Q: What does HSE06 ΔSCF give for a Ga atom (bonded to 3 O at 1.78 to 1.89 Å and 1 N at 1.96 Å; bonded to the added N; 4.2 Å into the amorphous InGaZnO4 from the interface) at an O vacancy with added N (charge +4; spin moment 1 μB; 3.4 Å into the amorphous InGaZnO4 from the interface) in a stack of a-Al2O3/a-InGaZnO4 stack (remark: atoms' shifts narrowly missed their lab check; one small model of the interface; the mean of any spin-split line; includes a wider rearrangement of the stack; an unsure alignment; atoms move off their sites; the defect has rebonded away from its first site)?
A: The Ga 2p XPS peak shift toward higher binding energy from the average position inside the amorphous InGaZnO4 before the defect is introduced is 0.81 eV.

Q: What does r²SCAN ΔSCF give for a Ga atom (neighbours O at 1.91, 1.93, 1.98, 2.00 and 2.13 Å; H at 1.73 Å; nearest metal Ga at 2.72 Å; 1.73 Å from the defect) at an O vacancy with one H 2.8 Å away (charge -1; as H on metal; the missing O was bonded to 3 In; the metals nearest to the vacant site are In at 1.9 Å, In at 2.0 Å, In at 2.5 Å, In at 3.1 Å and In at 3.2 Å) in amorphous In-Ga-Zn oxide (In:Ga:Zn = 4:2:3) (remark: not checked against measurements; a learned potential made the glass; metals trap two of the electrons, and in HSE06 such forms are almost never as stable as charge +1; without the cell's charged background, about 0.2 eV higher per unit of positive charge)?
A: The Ga 2p binding energy relative to the average for gallium in the defect-free film is -0.55 eV.

Q: What does r²SCAN ΔSCF give for a Ga atom (neighbours O at 1.80, 1.84, 1.85 and 1.91 Å; nearest metal In at 3.11 Å; 3.76 Å from the defect) at interstitial H (charge +1; as a hydroxyl; nearest metals Ga at 2.4 Å, Ga at 2.6 Å, In at 2.8 Å, In at 3.1 Å and Zn at 3.3 Å) in amorphous InGaZnO4 of low density (5.24 g/cm³) (remark: not checked against measurements; a learned potential made the glass; includes a lasting rearrangement of the glass; without the cell's charged background, about 0.2 eV higher per unit of positive charge)?
A: The Ga 2p binding energy relative to the average for gallium in the defect-free film is 0.32 eV.

Q: What does r²SCAN ΔSCF give for an O monovacancy neighboring Be replacing Ga in monoclinic gallia (charge -1, on the O site with 3 Ga at 1.84 to 1.94 Å and the Ga site with 6 O at 1.94 to 2.07 Å, atom: Ga with 3 O at 1.90 to 1.95 Å and 1 Ga at 2.43 Å, 1.6 Å from the defect) (remark: such values missed their lab check, which had only other elements)?
A: The Ga 2p binding energy shift with respect to the corresponding site in the pristine bulk is -0.78 eV, the Ga 2p XPS chemical shift vs. the mean of all gallium sites in the defect-free crystal is -0.74 eV, the Ga 2p initial-state CLS vs. the equivalent site in defect-free bulk is -0.37 eV and the ΔEB(Ga 2p) due to final-state effects (vs. the same site in the pristine host) is -0.41 eV.

Task: estimate the r²SCAN ΔSCF result for a Ga atom (neighbours O at 1.80, 1.86, 1.88 and 1.89 Å; nearest metal In at 2.98 Å; 2.52 Å from the defect) at an O vacancy (charge +2; the missing O was bonded to 3 Ga; nearest metals Ga at 2.2 Å, Ga at 2.5 Å, Ga at 2.6 Å, Ga at 2.8 Å and Ga at 3.1 Å) in amorphous InGaO_x (In/Ga = 2/1) (remark: not checked against measurements; a learned potential made the glass; the structure isn't a minimum in HSE06; without the cell's charged background, about 0.2 eV higher per unit of positive charge).
Answer: Ga 2p binding energy relative to the average for gallium in the defect-free film 0.53 eV

Task: estimate the HSE06 ΔSCF on r²SCAN geometries result for the nearest metal to an H on metal at an O vacancy holding two H (charge 0) in amorphous GaZnO_x (Ga/Zn = 5/1) (remark: not checked against measurements; a learned potential made the glass; some sites include a lasting rearrangement of the glass).
Answer: average Ga 2p binding energy shift for 16 sites occupied by Ga, with respect to the Ga average in the defect-free film -0.11 eV, lower end of the range of Ga 2p binding-energy shifts ΔEb at 16 Ga sites (zero at the Ga mean of the film without defects) -0.54 eV, Ga 2p chemical shift with respect to the average Ga 2p binding energy in the defect-free film, highest of 16 sites where that atom is gallium 0.25 eV, 1-sigma scatter of the Ga 2p core-electron binding energy shift (ΔCEBE) across 16 sites where the atom concerned is gallium 0.24 eV, site-averaged gallium 2p core-electron binding energy shift (ΔCEBE) for the 6 sites bonded to 3 oxygen and 1 hydrogen atoms, relative to the gallium mean in the defect-free film -0.09 eV and site-averaged gallium 2p core-electron binding energy shift (ΔCEBE) for the 3 sites bonded to 3 oxygen and 2 hydrogen atoms, relative to the gallium mean in the defect-free film 0.20 eV

Task: estimate the r²SCAN ΔSCF result for Te replacing P neighboring Cd replacing Ga in GaP (gallium(III) phosphide) (charge 0, atom: Ga with 3 P at 2.33 to 2.34 Å and 1 Te at 2.60 Å, 2.6 Å from the defect) (remark: such values missed their lab check, which had only other elements; one k-point can split like atoms by about 0.3 eV).
Answer: Ga 2p binding energy shift with respect to the pristine bulk 0.23 eV, Ga 2p initial-state CLS vs. defect-free bulk 0.25 eV and final-state contribution to the Ga 2p core-level shift relative to the perfect crystal -0.02 eV

Q: What does r²SCAN ΔSCF on HSE06 geometries give for a Ga atom (bonded to 3 O at 1.76 to 2.05 Å and 1 N at 1.96 Å; 1.8 Å from the defect's centre; 1.4 Å into the amorphous SiO2 from the interface at the N face (000-1) of GaN) at an O vacancy (charge +2; 1.7 Å into the amorphous SiO2 from the interface at the N face (000-1) of GaN) in a stack of SiO2/GaN stack with interfaces on the polar GaN faces (remark: atoms' shifts narrowly missed their lab check; one small model of the interface; atoms move off their sites)?
A: The Ga 2p core-level shift (CLS) referenced to the same atom in the defect-free cell is 2.58 eV.

Task: estimate the LAK ΔSCF on r²SCAN geometries result for a Ga atom (with a share of the trapped electrons; neighbours O at 1.87, 1.90 and 1.92 Å; nearest metal Zn at 2.32 Å; 4.51 Å from the defect) at interstitial H (charge -1; as a hydroxyl; nearest metals Zn at 2.3 Å, Zn at 2.4 Å, Ga at 2.6 Å, Zn at 2.9 Å and Ga at 2.9 Å) in amorphous Ga-Zn oxide (Ga:Zn = 1:1) (remark: not checked against measurements; a learned potential made the glass; metals trap two of the electrons; includes a lasting rearrangement of the glass; without the cell's charged background, about 0.2 eV higher per unit of positive charge).
Answer: Ga 2p binding energy relative to the average for gallium in the defect-free film -0.48 eV

Task: estimate the LAK ΔSCF on r²SCAN geometries result for the metal atom (of those within 4 Å) whose 1s level changes most at interstitial H (charge +1) in amorphous indium gallium zinc oxide with an atomic ratio of In:Ga:Zn = 1:1:2 (remark: not checked against measurements; a learned potential made the glass; without the cell's charged background, about 0.2 eV higher per unit of positive charge; some sites include a lasting rearrangement of the glass).
Answer: average Ga 2p binding energy shift for 11 sites occupied by Ga, with respect to the Ga average in the defect-free film 0.25 eV, lower end of the range of Ga 2p binding-energy shifts ΔEb at 11 Ga sites (zero at the Ga mean of the film without defects) -0.29 eV, Ga 2p chemical shift with respect to the average Ga 2p binding energy in the defect-free film, highest of 11 sites where that atom is gallium 0.58 eV, average In 3d binding energy shift for 6 sites occupied by In, with respect to the In average in the defect-free film 0.14 eV, lower end of the range of In 3d binding-energy shifts ΔEb at 6 In sites (zero at the In mean of the film without defects) -0.29 eV and In 3d chemical shift with respect to the average In 3d binding energy in the defect-free film, highest of 6 sites where that atom is indium 0.43 eV

Q: What does r²SCAN ΔSCF on HSE06 geometries give for a Ga atom (bonded to 4 O at 1.85 to 1.92 Å; 4.8 Å from the defect's centre; 1.2 Å into the amorphous In3GaZn2O8 from the interface) at an O vacancy with added H (charge +3; 1.2 Å into the amorphous In3GaZn2O8 from the interface) in a stack of a-Al2O3/a-In3GaZn2O8 stack (remark: atoms' shifts narrowly missed their lab check; one small model of the interface; includes a wider rearrangement of the stack; atoms move off their sites; the passivant doesn't stay bonded at the defect)?
A: The Ga 2p core-level shift (CLS) referenced to the same atom in the defect-free cell is 0.27 eV.

Q: What does r²SCAN ΔSCF give for a Ga atom (neighbours O at 1.80, 1.89 and 1.90 Å; H at 1.60 Å; nearest metal Zn at 3.05 Å; 1.6 Å from the defect) at an O vacancy holding one H (charge -1; as H on metal; the missing O was bonded to 3 In and 1 Ga; nearest metals In at 2.0 Å, Ga at 2.1 Å, In at 2.2 Å, In at 2.2 Å and Zn at 3.3 Å) in amorphous indium gallium zinc oxide with an atomic ratio of In:Ga:Zn = 3:1:2 (remark: not checked against measurements; a learned potential made the glass; it may ionize in a larger cell; metals trap two of the electrons, and in HSE06 such forms are almost never as stable as charge +1; without the cell's charged background, about 0.2 eV higher per unit of positive charge)?
A: The Ga 2p binding energy relative to the average for gallium in the defect-free film is -0.15 eV.

Q: What does LAK ΔSCF on r²SCAN geometries give for a Ga atom (neighbours O at 1.82, 1.85 and 1.86 Å; H at 1.56 Å; nearest metal Ga at 3.01 Å; 1.56 Å from the defect) at an O vacancy holding two H (charge +2; as one H on metal and a hydroxyl; the missing O was bonded to 2 In and 2 Ga; nearest metals Ga at 1.8 Å, In at 2.4 Å, Ga at 2.4 Å, In at 2.4 Å and Ga at 3.4 Å) in amorphous In-Ga oxide (In:Ga = 3:1) (remark: not checked against measurements; a learned potential made the glass; without the cell's charged background, about 0.2 eV higher per unit of positive charge)?
A: The Ga 2p binding energy relative to the average for gallium in the defect-free film is -0.18 eV.

Task: estimate the r²SCAN ΔSCF result for a random atom in amorphous GaZnO_x (Ga/Zn = 1/2) (defect-free) (remark: not checked against measurements; a learned potential made the glass).
Answer: mean Ga 2p core-level binding-energy shift over 14 sites (relative to the Ga mean in the defect-free film) -0.06 eV, lowest of 14 site-resolved gallium 2p binding-energy shifts, with the gallium mean in the defect-free film taken as zero -0.61 eV, Ga 2p core-level shift (CLS) from the mean Ga 2p BE of the defect-free film, maximum across 14 sites 0.47 eV, 1σ width of the Ga 2p core-level shift (CLS) distribution for 14 sites 0.31 eV, mean O 1s core-level binding-energy shift over 56 sites (relative to the O mean in the defect-free film) 0.01 eV and lowest of 56 site-resolved oxygen 1s binding-energy shifts, with the oxygen mean in the defect-free film taken as zero -0.82 eV

Task: estimate the HSE06 ΔSCF on r²SCAN geometries result for a Ga atom (neighbours O at 1.82, 1.83, 1.84 and 1.93 Å; nearest metal In at 3.10 Å; 2.08 Å from the defect) at an O vacancy (charge +2; the missing O was bonded to 1 In, 1 Ga and 1 Zn; nearest metals Ga at 2.1 Å, Zn at 2.1 Å, In at 2.2 Å, Ga at 3.1 Å and Ga at 3.3 Å) in amorphous In-Ga-Zn oxide (In:Ga:Zn = 3:2:1) (remark: not checked against measurements; a learned potential made the glass; without the cell's charged background, about 0.2 eV higher per unit of positive charge).
Answer: Ga 2p binding energy relative to the average for gallium in the defect-free film 0.59 eV

Q: What does HSE06 ΔSCF on r²SCAN geometries give for a Ga atom (neighbours O at 1.81, 1.81, 1.83 and 1.85 Å; nearest metal Ga at 2.83 Å) in amorphous indium gallium zinc oxide with an atomic ratio of In:Ga:Zn = 1:4:1 (defect-free, quenched sample 8) (remark: not checked against measurements; a learned potential made the glass)?
A: The Ga 2p binding energy relative to the average for gallium in the defect-free film is 0.08 eV.

Q: What does HSE06 ΔSCF on r²SCAN geometries give for the metal atom (of those within 4 Å) whose 1s level changes most at interstitial H (charge +1) in amorphous indium gallium zinc oxide with an atomic ratio of In:Ga:Zn = 2:3:1 (remark: not checked against measurements; a learned potential made the glass; without the cell's charged background, about 0.2 eV higher per unit of positive charge; some sites include a lasting rearrangement of the glass)?
A: The average Ga 2p binding energy shift for 20 sites occupied by Ga, with respect to the Ga average in the defect-free film is 0.24 eV, the lower end of the range of Ga 2p binding-energy shifts ΔEb at 20 Ga sites (zero at the Ga mean of the film without defects) is -0.22 eV, the Ga 2p chemical shift with respect to the average Ga 2p binding energy in the defect-free film, highest of 20 sites where that atom is gallium is 0.67 eV, the site-averaged Ga 2p CLS in 4-fold oxygen coordination (16 sites, site BE minus mean Ga BE in the defect-free film) is 0.29 eV and the site-averaged Ga 2p CLS in 5-fold oxygen coordination (3 sites, site BE minus mean Ga BE in the defect-free film) is -0.04 eV.

Q: What does HSE06 ΔSCF on r²SCAN geometries give for a Ga atom (with a share of the trapped electrons; neighbours O at 1.84, 1.91 and 2.02 Å; nearest metal Ga at 2.43 Å; 2.09 Å from the defect) at an O vacancy holding one H (charge -1; as H on metal; the missing O was bonded to 2 Ga and 1 Zn; nearest metals Ga at 1.4 Å, Ga at 2.1 Å, Zn at 2.6 Å, Ga at 2.9 Å and Ga at 3.1 Å) in amorphous indium gallium zinc oxide with an atomic ratio of In:Ga:Zn = 1:2:1 (remark: not checked against measurements; a learned potential made the glass; it may ionize in a larger cell; metals trap two of the electrons, and in HSE06 such forms are almost never as stable as charge +1; without the cell's charged background, about 0.2 eV higher per unit of positive charge)?
A: The Ga 2p binding energy relative to the average for gallium in the defect-free film is -0.73 eV.

Task: estimate the LAK ΔSCF on r²SCAN geometries result for a Ga atom (neighbours O at 1.91, 1.92, 1.99, 2.00 and 2.02 Å; nearest metal In at 3.01 Å) in amorphous indium gallium zinc oxide with an atomic ratio of In:Ga:Zn = 10:1:1 (defect-free, quenched sample 6) (remark: not checked against measurements; a learned potential made the glass).
Answer: Ga 2p binding energy relative to the average for gallium in the defect-free film 0.03 eV

Q: What does HSE06 ΔSCF on r²SCAN geometries give for a Ga atom (neighbours O at 1.88, 1.93, 1.97, 2.00, 2.02 and 2.22 Å; nearest metal Ga at 2.96 Å) in amorphous indium gallium zinc oxide with an atomic ratio of In:Ga:Zn = 5:1:3 (defect-free, quenched sample 6) (remark: not checked against measurements; a learned potential made the glass)?
A: The Ga 2p binding energy relative to the average for gallium in the defect-free film is -0.18 eV.

Q: What does LAK ΔSCF on r²SCAN geometries give for a Ga atom (neighbours O at 1.91, 1.97, 2.04, 2.09 and 2.34 Å; H at 1.65 Å; nearest metal Ga at 3.04 Å; 1.65 Å from the defect) at interstitial H (charge -1; as H on metal; nearest metals Ga at 1.7 Å, Ga at 1.9 Å, In at 3.3 Å, Ga at 3.4 Å and Ga at 3.4 Å) in amorphous InGaO_x (In/Ga = 1/2) (remark: not checked against measurements; a learned potential made the glass; usually not the lowest form at this charge; without the cell's charged background, about 0.2 eV higher per unit of positive charge)?
A: The Ga 2p binding energy relative to the average for gallium in the defect-free film is -0.25 eV.

Q: What does r²SCAN ΔSCF give for a Ga atom (neighbours O at 1.80, 1.83, 1.86 and 1.89 Å; nearest metal Zn at 3.06 Å) in amorphous indium gallium zinc oxide with an atomic ratio of In:Ga:Zn = 2:1:2 (defect-free, quenched sample 7) (remark: not checked against measurements; a learned potential made the glass)?
A: The Ga 2p binding energy relative to the average for gallium in the defect-free film is 0.12 eV.